* Al(C2H5)2(EtCp) adsorbed on Al/Co-terminated CoAl(110): optB88-vdW//rev-vdW-DF2 (remark: the same calculation in rev-vdW-DF2 missed its lab check) energy of adsorption (negative = exothermic) -2.82 eV, formation energy E<sub>f</sub> with respect to solid aluminum and gaseous CH<sub>4</sub> and H<sub>2</sub> 6.67 eV
* adsorbed HBr on Al/Sc-terminated Al<sub>3</sub>Sc(111): rev-vdW-DF2 (remark: this method missed its lab check; some starts fell apart, so it may be short-lived) energy of adsorption (negative = exothermic) -0.41 eV
* benzene adsorbed on bare Ge(100), with buckled dimers (p(2×2)), coverage 0.78 per nm², intact: RPBE-D3//r2SCAN+rVV10 (remark: the same calculation in r2SCAN+rVV10 missed its lab check) adsorption energy, defined as E(adsorbate/surface) − E(surface) − E(free adsorbate) -0.15 eV
* HF adsorbed on Si-terminated CoSi2(111): optB88-vdW//rev-vdW-DF2 (remark: the same calculation in rev-vdW-DF2 missed its lab check) energy of adsorption (negative = exothermic) -0.25 eV
* SiF<sub>4</sub> on β-Si<sub>3</sub>N<sub>4</sub>(0001) with surface coverages of 6.0 OH/nm² and 6.0 NH/nm², undissociated, 0.67 molecules/nm²: HSE06-D3//r2SCAN+rVV10 (remark: not checked against measurements; the surface is metastable, as it has a lower form) adsorption energy, defined as E(adsorbate/surface) − E(surface) − E(free adsorbate) -0.34 eV
* Co(CO)<sub>3</sub>(NO)(ads) on Co(0001): RPBE//rev-vdW-DF2 (remark: the same calculation in rev-vdW-DF2 missed its lab check; a ligand is bound by another atom than usual; some starts fell apart, so it may be short-lived) energy of adsorption (negative = exothermic) -0.61 eV, formation energy relative to Co(s), CH<sub>4</sub>(g), H<sub>2</sub>O(g), NH<sub>3</sub>(g) and H<sub>2</sub>(g) 8.12 eV
* AlMe3 adsorbed on amorphous SiO2 with 4.1 Si-CH3 per nm², undissociated, 0.69 molecules/nm²: RPA@PBEsol//r2SCAN+rVV10 (remark: not checked against measurements; one small patch, and a learned potential made the glass; counts from the monomer, though the vapour can be largely dimers; at best metastable, as a reacted form is lower in r2SCAN+rVV10) adsorption energy, defined as E(adsorbate/surface) − E(surface) − E(free adsorbate) -0.63 eV
* NO adsorbed on Mo(110): rev-vdW-DF2 (remark: this method missed its lab check) energy of adsorption (negative = exothermic) -3.82 eV, ΔE<sub>form</sub> with NH<sub>3</sub>, H<sub>2</sub>O and H<sub>2</sub> gases as the energy reference 0.39 eV
* H<sub>2</sub>Se on Si(100)-(2×1) with each dimer atom capped by a single Cl, undissociated, 0.85 molecules/nm²: rev-vdW-DF2//r2SCAN+rVV10 (remark: not checked against measurements) adsorption energy, defined as E(adsorbate/surface) − E(surface) − E(free adsorbate) -0.15 eV
* MeOH adsorbed on a free monolayer of h-BN, undissociated, 0.74 molecules/nm²: r2SCAN+rVV10 (remark: not checked against measurements) adsorption energy, defined as E(adsorbate/surface) − E(surface) − E(free adsorbate) -0.22 eV
* AlEt3 adsorbed on fluorinated monoclinic HfO2(001), with 7.6 bridging F per nm², coverage 0.95 per nm², intact: ωB97M-V//r2SCAN+rVV10 (remark: not checked against measurements; one of several forms of this termination; counts from the monomer, though the vapour can be largely dimers; the surface is metastable, as it has a lower form) adsorption energy, defined as E(adsorbate/surface) − E(surface) − E(free adsorbate) -2.13 eV
* C2H6 adsorbed on TiN(111), with a full layer of O in the places of the next N, and H on one O in three, coverage 1.08 per nm², intact: vdW-DF2 (remark: not checked against measurements; an idealized termination) adsorption energy, defined as E(adsorbate/surface) − E(surface) − E(free adsorbate) -0.27 eV
* SiMe3Cl adsorbed on bare rutile TiO2(110), undissociated, 0.87 molecules/nm²: ωB97M-V//r2SCAN+rVV10 (remark: not checked against measurements; depends on the slab's thickness; at best metastable, as a reacted form is lower in r2SCAN+rVV10) adsorption energy, defined as E(adsorbate/surface) − E(surface) − E(free adsorbate) -1.00 eV
* SiH2I2 adsorbed on Si-terminated PtSi(011) (axes b < a < c) precovered with 3.8 CH2CHCH2 per nm², slab area 1.58 × 10⁻¹⁴ cm² per cell: optB88-vdW//rev-vdW-DF2 (remark: the same calculation in rev-vdW-DF2 missed its lab check on clean surfaces) energy of adsorption (negative = exothermic) -0.70 eV
* adsorbed SiF<sub>2</sub> on bare Ru(0001), undissociated, 0.99 molecules/nm²: r2SCAN+rVV10 (remark: this method missed its lab check) adsorption energy, defined as E(adsorbate/surface) − E(surface) − E(free adsorbate) -3.29 eV
* CH<sub>3</sub>C(CH<sub>2</sub>)CCH adsorption on Ru/Si-terminated CsCl-type RuSi(110): optB88-vdW//rev-vdW-DF2 (remark: the same calculation in rev-vdW-DF2 missed its lab check) energy of adsorption (negative = exothermic) -2.35 eV, formation energy relative to CH<sub>4</sub>(g) and H<sub>2</sub>(g) 4.94 eV